Formula; System; Functional; Remark; Result
reaction Ru(acac)3* → Ru(CH3C(O)CHC(CH2)O)(acac)2* + H* on Ru(0001) precovered with 12.6 Si per nm²; 1.59 nm² cell, acac: acetylacetonate; harmonic transition-state theory on r²SCAN+rVV10//rev-vdW-DF2; "the same calculation in rev-vdW-DF2 missed its lab check on clean surfaces' barriers; the surface itself rearranges; an adsorbed state may be short-lived; the layer has a lower arrangement that the search missed; the barrier may be far too high, as the path may not begin at the reactant's lowest pose; the layer rearranges into a lower form than its reference; the search may have missed a lower arrangement of the layer; only an estimate, as no saddle converged; may be too fast, as any rise to the separated fragments isn't counted"; "log10 kf(200 °C) in s⁻¹ 12.4; log10 kf(300 °C) in s⁻¹ 12.1; log10 kf(400 °C) in s⁻¹ 11.9"
loss of one H atom from adsorbed HCOOH to the Mo(110) surface, leaving HCOO* and H*, at a fluorine precoverage of 7.1 atoms per nm²; 1.12 nm² cell; harmonic transition-state theory on r²SCAN+rVV10//rev-vdW-DF2; "the same calculation in rev-vdW-DF2 missed its lab check on clean surfaces' barriers; the layer rearranges into a higher form than its reference, and a lower one may exist; further bonds break past the saddle"; "log10 kf(200 °C) in s⁻¹ 7.8; log10 kf(300 °C) in s⁻¹ 8.8; log10 kf(400 °C) in s⁻¹ 9.5; 300 °C reverse rate constant per site at unit coverages, log10(k/s⁻¹) 0.1"
conversion of surface-bound cyclo[CCCH2CHCHCHCH2CH] to cyclo[CCCH2CHCHCCH2CH] by O adatoms, with OH* as co-product, on Rh(211); -; harmonic transition-state theory on optB88-vdW//rev-vdW-DF2; the same calculation in rev-vdW-DF2 missed its lab check on barriers; "common logarithm of the rate constant of the forward reaction in s⁻¹ per site, at 200 °C and unit coverages -7.6; common logarithm of the rate constant of the forward reaction in s⁻¹ per site, at 300 °C and unit coverages -4.0; common logarithm of the rate constant of the forward reaction in s⁻¹ per site, at 400 °C and unit coverages -1.5; 300 °C reverse rate constant per site at unit coverages, log10(k/s⁻¹) -1.8"
the reaction TiCl4* + H* → TiCl3* + HCl* on Si-terminated C49-TiSi2(021) (axes a < c < b); -; harmonic transition-state theory on optB88-vdW//rev-vdW-DF2; "the same calculation in rev-vdW-DF2 missed its lab check on barriers; the path may rise further; only an estimate, as no saddle converged"; "common logarithm of the rate constant of the forward reaction in s⁻¹ per site, at 200 °C and unit coverages 6.4; common logarithm of the rate constant of the forward reaction in s⁻¹ per site, at 300 °C and unit coverages 7.5; common logarithm of the rate constant of the forward reaction in s⁻¹ per site, at 400 °C and unit coverages 8.2"
adsorbed-state conversion of Hf(NH3)I3 into Hf(NH2)(HI)I2 on (100)-oriented HfN with hafnium/nitrogen surface termination; -; harmonic transition-state theory on r²SCAN+rVV10//rev-vdW-DF2; "the same calculation in rev-vdW-DF2 missed its lab check on barriers; the program warned about an electronic state"; "log10 kf(200 °C) in s⁻¹ -2.8; log10 kf(300 °C) in s⁻¹ 0.0; log10 kf(400 °C) in s⁻¹ 1.9; decadic logarithm of the backward rate coefficient in s⁻¹ at 300 °C 6.7"
Rh(C2H4)(PF3)2* → Rh(PF3)2* + C2H4* on Al/Rh-terminated RhAl(110); -; harmonic transition-state theory on r²SCAN+rVV10//rev-vdW-DF2; "the same calculation in rev-vdW-DF2 missed its lab check on barriers; no saddle was found on the path"; "log10 kf(200 °C) in s⁻¹ 11.9; log10 kf(300 °C) in s⁻¹ 12.5; log10 kf(400 °C) in s⁻¹ 13.0; 300 °C reverse rate constant per site at unit coverages, log10(k/s⁻¹) 6.9"
reaction Co(acac)2* → Co(acac)* + acac* on Si-terminated CoSi2(111); acac: acetylacetonate; harmonic transition-state theory on r²SCAN+rVV10//rev-vdW-DF2; "the same calculation in rev-vdW-DF2 missed its lab check on barriers; may be bound too weakly, as this method favours another spin; DFT didn't follow the whole path"; "log10 kf(200 °C) in s⁻¹ 8.8; log10 kf(300 °C) in s⁻¹ 9.7; log10 kf(400 °C) in s⁻¹ 10.4; 300 °C reverse rate constant per site at unit coverages, log10(k/s⁻¹) 2.7; log10 of the reaction probability per gas-surface collision at 300 °C 0.0"
N(CH3)2(ads) → CH3NCH2(ads) + H(ads) on Si-terminated Mo3Si(110); -; harmonic transition-state theory on optB88-vdW//rev-vdW-DF2; the same calculation in rev-vdW-DF2 missed its lab check on barriers; "log10 kf(200 °C) in s⁻¹ 3.3; log10 kf(300 °C) in s⁻¹ 4.9; log10 kf(400 °C) in s⁻¹ 6.1; 300 °C reverse rate constant per site at unit coverages, log10(k/s⁻¹) 8.4"
the reaction AlH3I* → AlH3* + I* on Al-terminated γ-TiAl(110); -; harmonic transition-state theory on r²SCAN+rVV10//rev-vdW-DF2; "the same calculation in rev-vdW-DF2 missed its lab check on barriers; a bond is so stretched that an adsorbate may be little more than its pieces; the slab's lower magnetic state isn't used"; "log10 kf(200 °C) in s⁻¹ 6.2; log10 kf(300 °C) in s⁻¹ 7.4; log10 kf(400 °C) in s⁻¹ 8.2"
the reaction CH3C(CH3)OH* → CH3C(CH3)O* + H* on Ir(111); -; harmonic transition-state theory on rev-vdW-DF2; this method missed its lab check on barriers; "log10 kf(200 °C) in s⁻¹ 7.4; log10 kf(300 °C) in s⁻¹ 8.3; log10 kf(400 °C) in s⁻¹ 9.0; 300 °C reverse rate constant per site at unit coverages, log10(k/s⁻¹) 6.7"
elementary step MoO2Br2* → MoOBr2* + O* on β-Mo2N(001) (Mo/N termination); -; harmonic transition-state theory on rev-vdW-DF2; "this method missed its lab check on barriers; it probably has a faster way to split; further bonds break past the saddle"; "log10 kf(200 °C) in s⁻¹ -3.5; log10 kf(300 °C) in s⁻¹ -0.5; log10 kf(400 °C) in s⁻¹ 1.6; 300 °C reverse rate constant per site at unit coverages, log10(k/s⁻¹) 9.9; log10 of the reaction probability per gas-surface collision at 300 °C 0.0"
dissociation of adsorbed Ni(CH3NC(CH3)NCH2) into adsorbed Ni and adsorbed CH3NC(CH3)NCH2 on Al/Ni-terminated NiAl(110); -; harmonic transition-state theory on rev-vdW-DF2; this method missed its lab check on barriers; "log10 kf(200 °C) in s⁻¹ 7.5; log10 kf(300 °C) in s⁻¹ 8.5; log10 kf(400 °C) in s⁻¹ 9.1; 300 °C reverse rate constant per site at unit coverages, log10(k/s⁻¹) 9.2"